Computed values

We ran MACE-MPA-0 (machine-learned potential) on a neutral S interstitial in 2H-tungsten disulfide (W-rich limit, 24-atom supercell) (remark: doubtful: it includes the strain energy of another functional's geometry) and found that its formation energy E$_{f}$ is 3.82 eV.
When a neutral missing Ge atom (site 5 of 5) in trigonal Sn$_{2}$Ge$_{5}$Si$_{5}$ (P3m1, no. 156) (36-atom supercell, elemental reference states) is calculated with MACE-MPA-0 (machine-learned potential), the formation energy E$_{f}$ is 2.59 eV.
When a neutral missing Zn atom in tetragonal CuZnS$_{2}$ (P$\bar{4}$m2, no. 115) (32-atom supercell, elemental reference states) is calculated with LDA (remark: doubtful: it includes the strain energy of another functional's geometry), the formation energy E$_{f}$ is 3.46 eV.
When a neutral interstitial N atom in hexagonal LuThAl$_{6}$ (P$\bar{6}$m2, no. 187) (24-atom supercell, elemental reference states) is calculated with r2SCAN, the formation energy E$_{f}$ is -0.87 eV.
When a neutral missing Cu atom in B2 YCu (Y-rich limit, 32-atom supercell) is calculated with r2SCAN, the formation energy E$_{f}$ is 0.55 eV.
We ran PET-OMat-S (machine-learned potential) on a neutral Ga-on-P antisite defect in tetragonal ordered GaP$_{0.5}$Sb$_{0.5}$ (P$\bar{4}$m2, no. 115) (32-atom supercell, elemental reference states) and found that its formation energy E$_{f}$ is 1.36 eV.
When a neutral missing Ti atom (site 2 of 2) in orthorhombic ordered Hf$_{0.25}$Ti$_{0.75}$O$_{2}$ (Cmmm, no. 65) (24-atom supercell, elemental reference states) is calculated with optB88-vdW (remark: doubtful: it includes the strain energy of another functional's geometry), the formation energy E$_{f}$ is 15.58 eV.
We ran PBEsol on a neutral missing Pb atom in matlockite PbFCl (24-atom supercell, elemental reference states) and found that its formation energy E$_{f}$ is 5.77 eV.
When a neutral Sn-on-Si antisite in Sn2GeSiO8 (P2/m) (48-atom cell, from the pure elements) is calculated with revTPSS (remark: doubtful: it includes the strain energy of another functional's geometry), the formation energy E$_{f}$ is 2.59 eV.
We ran PET-MAD-S 1.6 (machine-learned potential) on a neutral missing Ti atom in orthorhombic TiW (Cmmm, no. 65) (W-rich limit, 32-atom supercell) and found that its formation energy E$_{f}$ is 2.93 eV.
When a neutral missing Ta atom in monoclinic TaNbO$_{5}$ (Cm, no. 8) (28-atom supercell, elemental reference states) is calculated with PBE, the formation energy E$_{f}$ is 13.29 eV.
We ran PBEsol on a neutral missing Ge atom (site 3 of 3) in triclinic ordered Sn$_{0.25}$Ge$_{0.75}$Se$_{0.5}$Te$_{0.5}$ (P1, no. 1) (32-atom supercell, elemental reference states) (remark: doubtful) and found that its formation energy E$_{f}$ is 0.43 eV.
When a neutral missing Cd atom in cubic KCdCl$_{3}$ (potassium cadmium trichloride) (Pm$\bar{3}$m, no. 221) (40-atom supercell, elemental reference states) is calculated with TPSS (remark: doubtful: it includes the strain energy of another functional's geometry), the formation energy E$_{f}$ is 4.52 eV.
We ran PBE on a neutral C interstitial in TaNbC (P2/m) (24-atom cell, from the pure elements) and found that its formation energy E$_{f}$ is -0.76 eV.
We ran PBEsol on a neutral missing Ni atom (site 2 of 2) in orthorhombic Ni$_{3}$Sn (Pmmn, no. 59) (Sn-rich limit, 32-atom supercell) and found that its formation energy E$_{f}$ is 0.50 eV.
We ran PBE on a neutral missing S atom (next to 4 Cd) in trigonal Cd$_{5}$HgS$_{2}$Se$_{4}$ (P3m1, no. 156) (36-atom supercell, elemental reference states) and found that its formation energy E$_{f}$ is 2.50 eV.
We ran SevenNet-0 (machine-learned potential) on a neutral As-on-Ga antisite in CuPt-ordered InGaAs2 (R3m) (28-atom cell, from the pure elements) and found that its formation energy E$_{f}$ is 1.18 eV.
When a neutral missing P atom (site 2 of 3) in orthorhombic ordered Ga$_{0.5}$Al$_{0.5}$P$_{0.5}$As$_{0.5}$ (Pmm2, no. 25) (24-atom supercell, elemental reference states) is calculated with r2SCAN (remark: doubtful: the cells may differ in a second way, such as a distortion that only some of them made, so their differences needn't come from the stated change), the formation energy E$_{f}$ is 3.85 eV.
We ran PBEsol on a neutral As-on-Al antisite defect (site 3 of 5) in triclinic GaAl$_{5}$As$_{4}$Sb$_{2}$ (P1, no. 1) (24-atom supercell, elemental reference states) and found that its formation energy E$_{f}$ is 2.00 eV.
When a neutral missing Sb atom in zinc-blende gallium antimonide (F$\bar{4}$3m, no. 216) (Sb-rich limit, 32-atom supercell) is calculated with LDA (remark: doubtful: it includes the strain energy of another functional's geometry), the formation energy E$_{f}$ is 3.39 eV.
When a neutral missing I atom (site 1 of 3) in orthorhombic NaAlI$_{4}$ (sodium tetraiodoaluminate) (Pnma, no. 62) (24-atom supercell, elemental reference states) is calculated with BLYP+D3(BJ) (remark: doubtful: it includes the strain energy of another functional's geometry), the formation energy E$_{f}$ is 3.40 eV.
When a neutral Pt vacancy in HfPtSi (Pnma) (24-atom cell, from the pure elements) is calculated with PET-MAD-S 1.6+D3(BJ) (machine-learned potential), the formation energy E$_{f}$ is 3.16 eV.
We ran optB88-vdW on a neutral missing Ta atom in monoclinic ScTaO$_{4}$ (scandium tantalate) (C2/c, no. 15) (24-atom supercell, elemental reference states) (remark: doubtful: it includes the strain energy of another functional's geometry) and found that its formation energy E$_{f}$ is 16.99 eV.
When a neutral missing Ge atom (site 2 of 2) in monoclinic GeSi$_{2}$N$_{4}$ (Pm, no. 6) (28-atom supercell, elemental reference states) is calculated with PET-OMat-S (machine-learned potential), the formation energy E$_{f}$ is 8.54 eV.